Computed values

According to r²SCAN ΔSCF on r²SCAN+rVV10 geometries, a Sn atom (in C5H14NOSn; bonded to O, C and N, and to 2 O of the surface) of the adsorbed product of the step O-Sn(iPr)(NMe2)2* + H2O → O-Sn(iPr)(NMe2)(OH)* + HNMe2 (earlier: Sn(iPr)(NMe2)3 binds at O-H and loses NMe2 as HNMe2) on amorphous InGaZnO₄ with 6.9 OH groups/nm² (θ = 0.86 nm⁻²) (remark: its lab check passed, but had no case like this; one small patch, and a learned potential made the glass; the surface is metastable, as it has a lower form; its calibration, in a metal, may not carry over; the product may have lower forms) has a Sn 3d5/2 binding energy (referenced to the vacuum level of the adsorbate-free surface, calibrated to one measured line) of 491.13 eV.